Computed values

Calculations on the Ba2GeNAs(010) surface (space group P2_1/m, monoclinic) (6.3-Å-thick slab) with DFT (r2SCAN) yield an ionisation energy of 2.74 eV.
With DFT-LDA, we obtain for the AlNbCN(11-20) surface (space group P3m1, trigonal) (8.1-Å-thick slab) a WF of 3.85 eV.